Simulation summary

tungsten sulfide (WS3) (P-42_1m, #113) was studied in HSE06 hybrid DFT, where its computed band gap equals 0.00 eV.

Within PBEsol+DMFT, MoPt2Se5Te (Cm) (-0.75% uniaxial strain along [010]) is found to have a long-time d-shell moment in the paramagnet (maximum over sites) of 0.097 Bohr magnetons and a maximum short-time (τ = 0) d-shell moment of 1.773 Bohr magnetons.

Within DFT (PBEsol), akimotoite (MgSiO3) (R-3, #148) (-3% uniaxial deformation along [1-100]) is found to have a strain energy per atom of 9.728 meV per atom and a uniaxial stress σ (positive in tension) of -11.55 GPa.

plutonium oxide (PuO) (R-3m, #166) (+0.8% uniaxial deformation along [1-100]) was studied in DFT (PBEsol), where its largest local magnetic moment (spin contribution) equals 4.223 Bohr magnetons, its strain energy per atom equals 0.738 meV per atom and its uniaxial stress σ (positive in tension) equals 1.631 GPa.

Within HSE06 hybrid DFT, Na2VS2F (C2/m, #12) (external pressure of 8 GPa) (remark: doubtful: it relaxed to a cell whose proportions differ from the given one's by over 8%) is found to have a largest local magnetic moment (spin contribution) of 1.755 Bohr magnetons.

Within DFT-LDA, Sb2STe2 (C2/m) is found to have a computed band gap of 0.00 eV.

Within OFR2, PbSiC2 (R3m) (on the lattice of GeSiC2) is found to have a density of states within about 0.2 eV of the Fermi energy of 0.330 states/eV per atom.

Ga2TaSbO8 (Cmmm) (at 3 GPa) was studied in MACE-MPA-0 (machine-learned potential), where its volume per atom equals 11.1 Å³ per atom.

Hf3Co3Cu4 (P3m1) was studied in DFT (PBEsol), where its net spin moment equals 0.51 μB/atom.

the Co-Pd-Zn compound CoPd4Zn (P4/mmm, #123) (external pressure of 12 GPa) was studied in r2SCAN meta-GGA (remark: doubtful: the cells may be in different spin or electronic states, so their differences needn't come from the stated change), where its density of states within about 0.2 eV of the Fermi energy equals 0.612 states/eV per atom, its electron spin polarization in an energy window around E_F equals -52.10 %, its largest local magnetic moment (spin contribution) equals 2.225 Bohr magnetons and its element-resolved orbital moment for the most magnetic element equals 0.102 Bohr magnetons.

iron copper silicide (FeCuSi) (Cmcm, #63) was studied in SevenNet-l3i5 (machine-learned potential), where its compression modulus equals 116 GPa.

the Nb-W-Mo compound Nb3W4Mo (I4/mmm, #139) (external pressure of 5 GPa) was studied in r2SCAN meta-GGA, where its volume per atom equals 16.2 Å³ per atom.